Crystal, Symmetry, Theory, Result, expt.
orthorhombic CsSb (cesium monoantimonide), #19, r²SCAN+rVV10, density 4.57 g/cm³; energy above competing phases -36 meV/atom; cohesive energy 2.41 eV/atom, density 4.58 g/cm³ (X-ray)
triclinic C1 Ga2, #2, DFT-r2SCAN, volume 17 Å³/atom, -
tetragonal C1 Nb1 Ni1, #123, DFT-PBEsol, bulk modulus 261 GPa, -
RuIrO3(TeO3), P21, r²SCAN+rVV10, density 7.88 g/cm³; energy above competing phases 134 meV/atom; cohesive energy 4.75 eV/atom; states at Fermi level 0.12 per eV per atom, -
monoclinic B48 Li1 Mg1 Mn3 Si8, #6, DFT-r2SCAN, bulk modulus 175 GPa, -
monoclinic In2 Nb1 O3, #4, DFT-r2SCAN, formation energy -1.9 eV/atom, -
orthorhombic Cl1 Cr1 N1, #59, r²SCAN+rVV10 fit to orders, magnon bandwidth by the fit to orders 649 meV; Curie-Weiss temperature by the fit to orders 1627 K; mean-field ordering temperature by the fit to orders 1627 K, -
triclinic Ge1 Ir1 O3, #2, DFT-r2SCAN, density 9.99 g/cm³; energy above competing phases 109 meV/atom; cohesive energy 5.17 eV/atom; states at Fermi level 0.25 per eV per atom, -
tetragonal Ba4 Bi2 O1, #107, the RPA on the bulk modulus (on r²SCAN's orbitals), bulk modulus by the RPA 35 GPa, -
monoclinic Co1 O7 Ta2, #11, r²SCAN+U+rVV10, formation energy -2.4 eV/atom, -
CoSbO2(PO4), P21/c, r²SCAN+U+rVV10, formation energy -1.9 eV/atom, -
Fe8Sn, R-3, DFT-r2SCAN, volume 13 Å³/atom, -